optB88-vdW//r2SCAN+rVV10 gives the reaction [C8H17O3P]H* + MoO2Cl2 → [C8H17O3P]MoOCl2(OH)* at a full inhibitor layer of octylphosphonic acid (bound by OctPO3H2 → PC8H18O3* + ½ H2; 5.0 per nm²), less one molecule per cell, on bare TiN(100) (1.78 nm² cell) (remark: not checked against measurements; its electronic state is in doubt) a reaction energy before product desorption, relative to the separated reactants of -1.50 eV. optB88-vdW//r2SCAN+rVV10 gives the reaction O-[C3H7Cl2Si]* + HfCl4 → O-HfCl3* + [C3H7Cl2Si]Cl* at a full inhibitor layer of trichloro(propyl)silane (bound by Si(nPr)Cl3 + H* → SiC3H7Cl2* + HCl; 2.5 per nm²), less one molecule per cell, on a-HfO₂ slab with 6.7 surface OH per nm² (surface cell area 1.19 nm²) (remark: not checked against measurements; one patch of a glass that a learned potential made) a reaction energy before product desorption, relative to the separated reactants of -0.59 eV.